Mo<sub>4</sub>MnCoNiB<sub>7</sub>N<sub>7</sub>SeS<sub>7</sub>Br<sub>3</sub>Cl<sub>3</sub> (P3); r2SCAN+rVV10 (remark: the magnetic order is undecided); maximum magnetic moment on an individual atom 4.48 μB; μ<sub>0M</sub> 0.00 T; energy of the lowest non-ferromagnetic order relative to the ferromagnetic state -2 meV per magnetic atom
SnCrV (P4/nmm); r2SCAN meta-GGA; maximum magnetic moment on an individual atom 3.42 μB; μ<sub>0M</sub> 0.00 T; spin polarization ratio at the Fermi energy (absolute value) 0.00 %; energy of the lowest non-ferromagnetic order relative to the ferromagnetic state -334.2 meV per magnetic atom